First-principles data

formula	space group	system	functional	remark	net Bader charge of one silicon atom located 3.9 Å from the centre of the defect [e]	net Bader charge of one silicon atom located 4.2 Å from the centre of the defect [e]	net Bader charge of one oxygen atom located 5.0 Å from the centre of the defect [e]	O Bader charge (mean of 2 atoms, 5.1 Å from defect centre) [e]	net Bader charge of one silicon atom located 5.4 Å from the centre of the defect [e]	net Bader charge of one silicon atom located 5.7 Å from the centre of the defect [e]
quartz (O2Si)	#154	oxygen–silicon divacancy (V_O–V_Si), charge 0	r2SCAN	the pair came apart as it relaxed	3.21	3.22	-1.61	-1.61	3.23	3.24